Calculated properties

beta-Si3N4 (P63/m), V on Si's site, charge -1, 2 unpaired electrons, no free-carrier scattering, 1e20 defects/cm³, averaged over directions; HSE06 (partly with r²SCAN force constants) + T-matrix and Boltzmann transport (remark: the same calculation in r2SCAN missed its lab check on dopants that give free carriers; the defect's scattering is probably a little low; leaves out scattering by the defect's spin or reorientation; this method makes the pure crystal's conductivity far too high); added lattice thermal resistivity Δ(1/κL) at 300 K 6.9 m K/kW